WMoS4 in Cm, sheet, 2 layers / HSE (remark: doubtful) / E_vac − E_VBM: 5.70 eV
2H-silicon carbide, (10-10) face, H-passivated thin film, t = 13.3 Å / PBEsol+D3 / E_vac − E_VBM: 4.92 eV